Calculated properties

At the PBEsol (partly with r2SCAN force constants) + T-matrix and Boltzmann transport level, B(Ga) in α-Ga2O3 (space group R-3c) (charge +4, B relaxed off the site, no free-carrier scattering, 1e20 defects/cm³) (remark: the same calculation in r2SCAN missed its lab check on dopants that give free carriers; the defect's scattering is probably a little low; rough, as an atom is too loosely held to be harmonic) shows an average inverse relaxation time for phonon-defect scattering at 1.5 THz of 330 ns⁻¹, an average inverse relaxation time for phonon-defect scattering at 2 THz of 230 ns⁻¹, an average inverse relaxation time for phonon-defect scattering at 3 THz of 190 ns⁻¹, an average inverse relaxation time for phonon-defect scattering at 4 THz of 160 ns⁻¹, an average inverse relaxation time for phonon-defect scattering at 6 THz of 190 ns⁻¹ and an average inverse relaxation time for phonon-defect scattering at 8 THz of 190 ns⁻¹.